Computed values

Sn2Rb5I3 (C2, monoclinic) / r2SCAN+rVV10 (remark: the crystal is unstable) / ΔE_rxn for decomposition yielding solid iodine: 3.29 eV per I atom